Computed values

r²SCAN+rVV10 run on GaF3(01-12) with a single extra GaF3 formula unit, ligand transfer F* + HCl → Cl* + HF, which hands Cl to the added Ga atom (originally bonded to 6 F), surface area of 2.01 nm² per cell (remark: a surface atom is also pulled from its site; the product has a lower form) finished: bond distance of the new Cl–Ga bond in the final state = 2.08 Å